{"compound": "the gas-phase dissociative electron attachment e⁻ + ZnMe(SMe) → Zn(SMe)⁻ + CH3", "method": "B2GP-PLYP-D3(BJ)//ωB97X-D3(BJ)", "remark": "not checked against measurements", "thermodynamic energy threshold E_thr at 0 K [eV]": 1.40}
{"compound": "Ta_3 cluster on Ru(0001) with a 1/4 ML (2×2) O overlayer in hcp hollow sites", "system": "putative ground state, reactive adsorption included", "method": "r²SCAN+rVV10", "remark": "it reacts with the surface, and a lower structure may well be missing; the slab's magnetism may be an artefact", "minimum intra-cluster Ta-Ta bond length [Å]": 3.12, "nearest-neighbor distance to a surface O atom [Å]": 1.82, "net Bader charge of the cluster [e]": 5.67, "sum of the Hirshfeld spin moments of the cluster atoms [μB]": 0.0, "cluster/support interaction energy with the isolated cluster kept at its adsorbed geometry (positive for attraction) [eV]": 26.54}